Computed values

Formula  Space group  Case  Theory  Remark  ⁹³Nb isotropic hyperfine coupling constant [MHz]
monoclinic ZrO2  P21/c  Nb on Zr's site next to interstitial F, charge -2, spin 1, about C1 symmetry, nucleus: Nb with 7 O at 2.07 to 2.35 Å, part of the defect and with the most spin  HSE06  transition-metal guests' couplings missed their lab check; much of the isotropic part may be the PAW potential's error; the PAW potential put a test molecule's isotropic part far off; the orbital term is left out, and may be large  -234